Q: What does RPBE give for a periodically ordered alloy containing 1 Ta_W per 16 W lattice sites in W (tungsten) (space group Im3̄m) (neutral W₁₅Ta supercell, space group Pm-3m)?
A: The average lattice constant a (per host unit cell) is 3.203 Å.